First-principles data

crystal  symmetry  case  theory  remark  result  lab value
tetragonal Ni<sub>6</sub>InSb  P4/mmm  -  PET-OMat-S (machine-learned potential)  -  lowest optical phonon at the zone centre (negative if imaginary) 109.5 cm⁻¹  -
PtAgSn6  R-3  -  r2SCAN meta-GGA  -  volume 25 Å³/atom  -
trigonal Ag<sub>7</sub>Pd<sub>2</sub>Sn<sub>2</sub>Sb  P-3m1  at 12 GPa  DFT (PBEsol)  -  volume 16 Å³/atom  -
monoclinic Co<sub>2</sub>NiCu<sub>2</sub>Al<sub>5</sub>  Cm  -  HSEsol  -  density of states within about 0.2 eV of the Fermi level 0.372 states/eV per atom  -
tetragonal Pb<sub>2</sub>AgCuS<sub>2</sub>F<sub>2</sub>  P-4m2  -  DFT (PBEsol)  -  lowest optical phonon at the zone centre (negative if imaginary) -70.15 cm⁻¹; onset of strong absorption (10 per μm) 1.596 eV; reflectance at 589 nm 28.14 %; refractive index at 589 nm 3.050; extinction coefficient at 589 nm 0.758; refractive index at 193 nm 2.066  -
TiMnAu6  P4/mmm  -  r2SCAN meta-GGA  -  net magnetic moment 0.8 μB/atom  -
monoclinic ordered Al<sub>0.5</sub>Ga<sub>0.5</sub>NbO<sub>4</sub>  Cm  uniaxial strain ε = +1% along [001]  DFT (PBEsol)  -  volume 12 Å³/atom  -
Ag2HgPbS2Te2  Aem2  -  MS0  doubtful  refractive index at 589 nm 2.801  -
monoclinic BeZnSiGeAs<sub>4</sub>  C2  C2 site ordering  evGW0@r2SCAN  -  calculated band gap 1.4 eV  -
triclinic magnesium pyrovanadate  -  -  vdW-DF-cx  -  calculated band gap 3.0 eV  -
orthorhombic MoNiAg<sub>2</sub>Al<sub>6</sub>  Amm2  -  DFT (PBEsol)  -  formation energy -0.1 eV/atom  -
monoclinic Li<sub>4</sub>Sn<sub>2</sub>S<sub>5</sub>O  Cm  -  SevenNet-0 (machine-learned potential)  -  formation energy -1.0 eV/atom  -
γ-magnesium orthogermanate  -  -  TASK  -  calculated band gap 5.3 eV  Mg2GeO4 (spinel, Fd-3m): optical gap = 5.1 eV (film, spectroscopic ellipsometry)
orthorhombic MnCo<sub>4</sub>Al<sub>2</sub>Ga  Pmmm  -  PBEsol+DMFT  -  largest lasting moment of a d shell in the paramagnet 3.341 μB; largest instantaneous moment of a d shell 3.543 μB  -
tetragonal CI<sub>4</sub> (tetraiodomethane)  I-42m  -  rVV10  -  volume 36 Å³/atom  -
tetragonal WRuCu  I4mm  -  HSE06 hybrid DFT  -  density of states within about 0.2 eV of the Fermi level 0.521 states/eV per atom; mean Fermi velocity 3.660 10⁵ m/s  -
Na2ZnCdAs2  P-4m2  -  r2SCAN meta-GGA  -  mean electron effective mass 0.07 m_e  -
monoclinic MnGeS<sub>4</sub>  C2/m  -  PBEsol+SOC  -  net magnetic moment 0.5 μB/atom  -
tetragonal Ta<sub>5</sub>Ga<sub>3</sub>  I4/mcm  (110)-plane biaxial strain: +1.6%  r2SCAN meta-GGA  -  calculated band gap 0.0 eV  -
α′-Ag<sub>3</sub>In  Pm-3m  uniaxial strain ε = +2.4% along [111]  r2SCAN meta-GGA  -  calculated band gap 0.0 eV  -
trigonal Ca<sub>2</sub>YSe<sub>3</sub>  P-3m1  in the unit cell of Ca<sub>2</sub>YS<sub>3</sub>  MACE-MPA-0 (machine-learned potential)  -  elastic constant C44 72.62 GPa; Poisson's ratio (Hill average) 0.281; longitudinal speed of sound in a polycrystal 5.589 km/s; transverse speed of sound in a polycrystal 3.086 km/s; elastic Debye temperature 362.8 K  -
NaHg2GaS4  C2  -  optB88-vdW  doubtful: it includes the strain energy of another functional's geometry  energy relative to the I-42m order 20.24 meV/atom  -
tetragonal ordered CsBaP<sub>0.5</sub>As<sub>0.5</sub>  P4mm  -  LAK  -  mean electron effective mass 0.33 m_e  -
trigonal NbSn<sub>2</sub>S<sub>6</sub>  P-31m  -  vdW-DF  -  calculated band gap 0.0 eV  -
triclinic ordered Ta<sub>1.5</sub>Nb<sub>0.5</sub>SnS<sub>6</sub>  P1  -  DFT (PBEsol)  -  density 5.270 g/cm³; mean distance to the nearest neighbour 2.353 Å; lattice constant a 6.068 Å; lattice constant b 6.537 Å; lattice constant c 10.31 Å; mean distance from the S site to its first shell of neighbours 2.445 Å  -
rhombohedral Na<sub>2</sub>Hg<sub>2</sub>CaBi<sub>2</sub>  R-3m  -  r2SCAN meta-GGA  -  formation energy -0.4 eV/atom  -
W2VS4Se2  P3m1  spins alternating (0001) planes  r2SCAN+D3(BJ)  doubtful: it includes the strain energy of another functional's geometry  energy relative to the ferromagnetic start 0.08 meV per V atom  -
tetragonal Ba<sub>2</sub>RuPbS<sub>6</sub>  P4/mmm  at 1 GPa  r2SCAN meta-GGA  -  net magnetic moment 0.3 μB/atom  -
monoclinic Mo<sub>2</sub>NbPtSe<sub>8</sub>  P2/m  at 2 GPa  vdW-DF2  -  density of states within about 0.4 eV of the Fermi level 0.623 states/eV per atom  -
SnGe3Pb6  I-4m2  +3% biaxial strain in the (001) plane  r2SCAN meta-GGA  -  density of states within about 0.2 eV of the Fermi level 0.240 states/eV per atom; energy relative to the unstrained cell 8.277 meV/atom; mean in-plane stress, positive in tension 1.195 GPa  -
monoclinic ordered In<sub>0.6</sub>Al<sub>0.4</sub>Sb<sub>0.6</sub>As<sub>0.4</sub>  Cm  (001)-plane biaxial strain: +1%  HSE06 hybrid DFT  -  calculated band gap 0.8 eV  -
monoclinic CoCu<sub>2</sub>Al<sub>4</sub>  C2/m  -  EAM (force field)  doubtful: it relaxed to a cell whose proportions differ from the given one's by over 8%; without LO-TO splitting  highest zone-center phonon frequency 305 cm-1  -